Simulation summary

Q: What does DFT-HSE06 give for zirconium-site osmium (Os_Zr) in monoclinic ZrO2 (space group P21/c) (charge -1, spin 1/2, about C1 symmetry, nucleus: Zr with 7 O at 2.04 to 2.29 Å, 3.34 Å from the atom with the most spin) (remark: hardly checked against measurements for such a metal; the isotropic part lacks core polarization)?
A: The axial hyperfine parameter b of ⁹¹Zr (defined by A∥ = a + 2b) is -0.69 MHz.

Q: What does DFT-HSE06 give for Al on Hf's site next to Ti on Hf's site in HfZrO4 (space group Pc) (polar orthorhombic phase, Hf and Zr in alternate (001) planes, charge -2, spin 1/2, about C1 symmetry, nucleus: Zr with 7 O at 2.05 to 2.24 Å, 3.39 Å from the atom with the most spin) (remark: hardly checked against measurements for such a metal; the isotropic part lacks core polarization)?
A: The axial hyperfine parameter b of ⁹¹Zr (defined by A∥ = a + 2b) is 0.33 MHz.